Calculated properties

Ti at the Σ13 (431)[-111] symmetric tilt grain boundary in fcc Cu, one solute atom per 0.98 nm² by r2SCAN meta-GGA (remark: not checked against measurements) → ΔE_seg,FS from substitutional bulk Cu, solute in as-cleaved position, negative if bound 0.09 eV
gas-phase reaction TeHF → TeH + F by ωB97M-V//PBE0-D3(BJ) (remark: spin-orbit coupling is treated only roughly) → enthalpy of bond dissociation at 298 K 331.1 kJ/mol, reaction free energy at 298 K and 1 bar 298 kJ/mol, reaction free energy at 500 K and 1 bar 275 kJ/mol, reaction free energy at 700 K and 1 bar 252 kJ/mol
elementary step MoO(NH₃)Cl₂* → MoOCl₂* + NH₃* on the Mo/N termination of β-Mo₂N(001) by harmonic transition-state theory on optB88-vdW//rev-vdW-DF2 (remark: the same calculation in rev-vdW-DF2 missed its lab check on barriers) → log10 of the forward rate constant in s⁻¹ at 200 °C 6.1, log10 of the forward rate constant in s⁻¹ at 300 °C 7.2, log10 of the forward rate constant in s⁻¹ at 400 °C 7.9
V_O + Cl near the interface of a-HfO₂ on a-InGa₃Zn₂O₈, 0.2 Å into the amorphous HfO2 from interface 1 by HSE06 hybrid DFT (remark: one site in one model; includes a wider rearrangement of the stack; a lower structure may be missing; not checked against measurements) → reaction energy for defect passivation using Cl₂ molecules as source or sink of atoms, Fermi level at the middle of the amorphous InGa₃Zn₂O₈ band gap (exothermic negative) 0.60 eV, reaction energy for passivating the defect with HCl and liberating 1/2 H₂, Fermi level at the middle of the amorphous InGa₃Zn₂O₈ band gap (exothermic negative) 1.58 eV
α-quartz silica, Hf substituting for Si paired with H at an interstitial site, charge -1, atom: Hf with 1 H at 1.90 Å and 4 O at 1.95 to 1.99 Å, part of the defect by HSE06 ΔSCF on r2SCAN geometries (remark: such values missed their lab check, which had only other elements; the frozen core may make Hf's shifts 10 to 20% too large) → Hf 4f XPS chemical shift vs. Hf on the Si site (q = 0) -1.72 eV
wurtzite BeO in P63mc, Cl on O's site, charge +1, no free-carrier scattering, averaged over directions by r2SCAN + T-matrix and Boltzmann transport (remark: this method missed its lab check on dopants that give free carriers; the defect's scattering is probably a little low) → lattice thermal conductivity at 300 K for a defect concentration of 1 × 10¹⁷ cm⁻³ 353 W/m-K, κ_ph (T = 300 K, n_def = 1 × 10¹⁸ cm⁻³) 350 W/m-K, lattice thermal conductivity (LTC) with 1 × 10^19 defects/cm^3 at T = 300 K 319 W/m-K, phononic thermal conductivity at 300 K with 1 × 10²⁰ defects per cubic centimeter 194 W/m-K, 300 K lattice thermal conductivity at a defect density of 1E21 cm-3 76.7 W/m-K
monoclinic ZrO2 in P21/c, F on O's site next to N on O's site, in its lowest form at each charge by HSEsol (remark: the supercell may bias an open shell's anisotropy; unreliable, as a carrier is only weakly bound; not checked against measurements) → biaxial strain coefficient of the formation energy ((001) plane, tensile strain positive) in charge state -1, Fermi energy at the valence-band maximum -76 meV/%, strain sensitivity of the charged-state formation energy at the VBM, q = -1, uniaxial tensile stress along [100], signed per unit tensile strain -89 meV/%
indium antimonide-I, B substituting for In, with the pure elements as reservoirs by rev-vdW-DF2 with HSE06 band edges (remark: an unsure finite-size correction; not checked against measurements) → formation energy ΔE_f with the Fermi level at the center of the bandgap 1.76 eV, energetically most favorable charge state, Fermi level halfway between VBM and CBM 0.00 e
initially bare cubic TaN(100), after replacing 1.3 N per nm² by 3 F each, 0.77 nm² cell by RPBE//r2SCAN+rVV10 (remark: r2SCAN+rVV10's magnetism here may be an artefact; the starting surface has a lower form) → work function 4.26 eV, shift in work function (ΔΦ) caused by the surface modification 1.32 eV
the reaction Si2H6* + Cl* → SiH3SiH2* + HCl* on Si-terminated IrSi(011) (axes b < a < c) by rev-vdW-DF2 (remark: not checked against measurements; an adsorbate has partly split) → reaction energy with each species adsorbed separately -0.66 eV
prereaction complex for WCl₅(g) + C₆H₅OH(g) → W(OC₆H₅)Cl₄(g) + HCl(g), doublet; second reactant: a molecular model of a phenolic hydroxyl; surface modeled: an oxidised carbon mask, or a resist by ωB97M-V//ωB97X-D3(BJ) (remark: not checked against measurements; strong spin-orbit coupling is left out) → ΔH(298 K) relative to separated reactants -60.6 kJ/mol
w-GaN:Gd with Gd at 33.3% of cation sites, (0001) film at +3% biaxial strain, one quasi-random Ga32Gd16N48 cell by r2SCAN meta-GGA (remark: not checked against measurements) → unit-cell dimension a 3.515 Å, unit-cell dimension along the c axis 5.214 Å
pyridine adsorbed on fluorinated α-Al2O3(0001), with 15.3 bridging F per nm², coverage 0.73 per nm², intact by rev-vdW-DF2//r2SCAN+rVV10 (remark: not checked against measurements) → E_slab+ads − E_slab − E_ads,free -0.33 eV
polar dissociation of an isolated TeCl(NCO) molecule to TeCl⁺ and NCO⁻ by electron impact by CCSD(T)//ωB97X-D3(BJ) (remark: not checked against measurements) → thermodynamic energy threshold E_thr at 0 K 7.78 eV
aluminum antimonide in F4̄3m, Zn at an interstitial site, with the pure elements as reservoirs by r2SCAN+rVV10 with HSE06 band edges (remark: a lower state may be missing; not checked against measurements) → formation energy ΔE_f with the Fermi level at the center of the bandgap 1.66 eV, energetically most favorable charge state, Fermi level halfway between VBM and CBM 0.00 e
aluminum in Fm3̄m, substitutional-interstitial Ti-H pair (Ti on the Al site), 108-site supercell, 1.80 Å apart, sharing 3 host neighbours, H beside 3 Al by RPBE on rescaled r2SCAN geometries (remark: not checked against measurements; takes r2SCAN's k-mesh correction, which is too large for this functional) → binding energy E_b (positive values indicate an attractive interaction) 0.219 eV
La2Ni2In in P4/mbm, r2SCAN structure by LAK → average carrier speed at the Fermi level 4.27 ×10⁵ m/s
w-GaN:La with La at 16.7% of cation sites, (0001) film at -2% biaxial strain, one quasi-random Ga40La8N48 cell, lowest unconstrained path found for polarization reversal in 48 formula units by r2SCAN+rVV10 (remark: not checked against measurements) → ferroelectric switching barrier 71.7 meV per formula unit
AlN(101̄0) surface with each top-layer Al capped by one NH₂ and each top-layer N by one H, band of the C-H stretch of CH2 bonded to C and N (the 3rd highest in wavenumber of 3 such; 4 modes per cell) at the reacting site after the step N-H* + Hf(NEtMe)4 → N-Hf(NEtMe)3* + HNEtMe, 0.9 nm² cell by rev-vdW-DF2 (remark: the product may have lower forms) → intensity-weighted mean harmonic frequency 2812 cm^-1
LiPdIn₂ in Fm3̄m, averaged over orientations, single crystal with fully diffuse surfaces by r2SCAN + a Boltzmann size-effect model (remark: not checked against measurements; its bulk resistivity comes from a calculation that missed its lab check) → resistivity of a 5 nm wide square wire at 295 K 34.0 μΩ·cm, resistivity of a 10 nm wide square wire at 295 K 21.7 μΩ·cm, resistivity of a 20 nm wide square wire at 295 K 15.5 μΩ·cm, resistivity of a 50 nm wide square wire at 295 K 11.8 μΩ·cm
Ge(100)-p(2×2) + 4.7 Br/nm², adsorbed on the bare buckled-dimer surface, reaction HBr(g) → Br(surface) + 1/2 H2(g), 1.28 nm² cell by rev-vdW-DF2//r2SCAN+rVV10 (remark: r2SCAN+rVV10 missed its lab check on metals) → coverage-averaged reaction energy, 0 → this coverage -1.26 eV
interstitial H near the interface of SiO2 on the polar faces of 4H-SiC (model 3), 5.0 Å into the 4H-SiC from interface 1, the Si face, (0001), of 4H-SiC against SiO2, bonded to 1 C + 1 Si at charge +1, bonded to 4 Si at charge -1 by HSE06 hybrid DFT (remark: one site in one model; a metastable level; this method missed its lab check) → ε(+1/0) − E_VBM, 4H-SiC 2.57 eV, energy of the 4H-SiC CBM above the +1/0 transition level 0.57 eV, (+1/0) charge transition level above the a-SiO₂ VBM 5.02 eV, E_CBM(a-SiO₂) − ε(+1/0) 2.45 eV
beta-Ga2O3 in C2/m by HSE06 (partly with r2SCAN force constants) + 3- and 4-phonon and isotope scattering (remark: not checked against measurements) → mean phonon relaxation rate 1/τ (T = 300 K, f = 1.5 THz) 49 ns⁻¹, mean phonon relaxation rate 1/τ (T = 300 K, f = 2 THz) 83 ns⁻¹, mean phonon relaxation rate 1/τ (T = 300 K, f = 3 THz) 170 ns⁻¹, mean phonon relaxation rate 1/τ (T = 300 K, f = 4 THz) 280 ns⁻¹, mean phonon relaxation rate 1/τ (T = 300 K, f = 6 THz) 380 ns⁻¹
wurtzite Al₀.₆₇Sc₀.₃₃N alloyed with Mg and Hf at 4.17% and 4.17% of the cation sites, respectively, stress-free, one quasi-random Al28Sc16Hf2Mg2N48 cell, single domain by DFT-LDA (remark: not checked against measurements) → elastic constant C11 296 GPa, elastic constant C12 160 GPa, elastic constant C13 144 GPa, elastic constant C33 157 GPa, elastic constant C44 102 GPa
bare (100)-oriented silicon surface with asymmetric dimers in a primitive (2×2) pattern, C atom (in CH3; bonded to 3 H, and to Si of the surface) of reacted BMe3 (split into C2H6B (on Si) and CH3 (on Si)), coverage 0.85 per nm² by PBEsol ΔSCF on r2SCAN+rVV10 geometries (remark: its lab check passed, but had no case like this; other products may be lower) → C 1s binding energy (referenced to the vacuum level of the adsorbate-free surface, calibrated to one measured line) 288.89 eV
Li₂Rh₃B₂ in Pbam, r2SCAN structure, axes c < a < b by r2SCAN+SOC + Boltzmann transport with a constant mean free path (remark: the same calculation in r2SCAN missed its lab check; the mean Hall coefficient's sign depends on the scattering that is assumed) → weak-field ordinary Hall coefficient at 295 K with the magnetic field along the a axis 5.80 ×10⁻¹⁰ m³/C, weak-field ordinary Hall coefficient at 295 K with the magnetic field along the b axis 4.71 ×10⁻¹⁰ m³/C, low-field ordinary R_H (295 K, H ∥ c) -9.30 ×10⁻¹⁰ m³/C, directionally averaged low-field Hall coefficient R_0 at T = 295 K 0.402 ×10⁻¹⁰ m³/C
Heusler LaAg₂In, r2SCAN structure by HSE06 + Boltzmann transport with a constant mean free path (remark: not checked against measurements; the lattice has imaginary phonons at 295 K in one or more functionals) → orbital contribution to the transverse MR ratio (3-axis avg., B·λ = 100 T·nm) 1.7 %, orbital contribution to the transverse MR ratio (3-axis avg., B·λ = 1000 T·nm) 67 %, longitudinal orbital MR (three-axis average, field × mean free path = 100 T nm) 0.52 %, longitudinal orbital MR (three-axis average, field × mean free path = 1000 T nm) 11 %
rupture of the Si–N linkage of Si(NH₂)₃–N(SiH₃)₂ (a molecular model of silicon nitride) by H₃PO₄ and H₃O⁺ acting together in water, 3 further explicit waters, etchant at 1 mol/L, its parts already together, associative path by LC-ωPBE-D3(BJ)/SMD//B3LYP-D4 (remark: this method missed its lab check) → ΔG_IM4 relative to the sum of the isolated reactants (adduct, T = 25 °C) -156.4 kJ/mol, relative Gibbs free energy of TS5 (3 H transfers, 25 °C, separated reactants = 0) -104.2 kJ/mol, G(fifth intermediate, adduct) − G(separated reactants) at 25 °C -132.1 kJ/mol, TS6 Gibbs energy vs. free reactants (Si-N bond rupture, 25 °C) -103.8 kJ/mol, relative Gibbs energy of the post-reaction complex (25 °C, separated reactants as zero) -127.9 kJ/mol
Ta2C in P-3m1, interstitial H, another low site, H next to 6 Ta and 2 C, 2.17 Å from the nearest ideal Ta site by r2SCAN meta-GGA (remark: not checked against measurements) → ΔE without ZPE vs. the lowest-energy r2SCAN site (H next to 4 Ta) 0.10 eV
CCH₂CHCCCH₂CHC* + O* -> CCHCH₂CCCHCHC* + OH* on Ir (111) by harmonic transition-state theory on optB88-vdW//rev-vdW-DF2 (remark: the same calculation in rev-vdW-DF2 missed its lab check on barriers) → log₁₀(k_1/s⁻¹), forward step, per site with θ = 1 for each adsorbed reactant, T = 200 °C 2.0, log₁₀(k_1/s⁻¹), forward step, per site with θ = 1 for each adsorbed reactant, T = 300 °C 4.0, log₁₀(k_1/s⁻¹), forward step, per site with θ = 1 for each adsorbed reactant, T = 400 °C 5.4, log10 of the reverse rate constant in s⁻¹ at 300 °C, per site at unit coverages 3.2
gas-phase dissociative electron attachment e⁻ + SiH2(NEt2) → SiH2⁻ + NEt2 by B2GP-PLYP-D3(BJ)//ωB97X-D3(BJ) (remark: not checked against measurements) → thermodynamic energy threshold E_thr at 0 K 1.99 eV
rutile TiO₂/GeO₂ (100) superlattice, 1 and 1 cation planes in turn, stress-free, space group Cmmm, the ideal rutile cell's axes by r2SCAN+rVV10 (remark: this method missed its lab check; undoped rutile TiO2 comes out much too soft) → soft TO mode frequency for E ∥ a 247 cm^-1, frequency of the b-polarised soft phonon 247 cm^-1, soft-mode frequency (E ∥ c) 125 cm^-1, fractional soft-mode contribution to ε_ion along a 0.55, relative contribution of the soft mode to the lattice dielectric constant along b 0.55, Δε_soft/ε_ion along c 0.75